DFT results

hexagonal BaPd$_5$ (P6/mmm, No. 191), [11$\bar{2}$0]–[1$\bar{1}$00] shear strain: +6.75%
functional: optB88-vdW
theoretical E$_g$: 0.0 eV

tetragonal LaRhSi$_3$ (I4mm, No. 107)
functional: DFT (PBE)
formation energy per atom: -0.8 eV per atom

rhombohedral MgS$_2$ (R$\bar{3}$m, No. 166)
functional: HSE06@PBE
theoretical E$_g$: 2.1 eV

monoclinic Sr$_2$MnZn$_2$F$_{10}$ (C2/m, No. 12)
functional: PBE+U
average volume per atom: 14 A^3/atom

trigonal HfSSe (P3m1, No. 156)
functional: HSE06@PBE
theoretical E$_g$ (direct): 2.539 eV

RbYCr2O6 (P4/mmm), -2.4% uniaxial strain along [100]
functional: MACE-MPA-0 (machine-learned potential)
average volume per atom: 12 A^3/atom

orthorhombic PVO$_4$ (Cmmm, No. 65)
functional: DFT-LDA
remark: not the ground state
theoretical E$_g$: 0.0 eV

monoclinic VPtTe$_4$ (P2/m, No. 10)
functional: optB88-vdW
magnetic moment: 0.3 μB per atom